DFT results

## HfTi2N3 [Immm], (130) surface
r2SCAN results
specific surface energy: 1.54 J/m²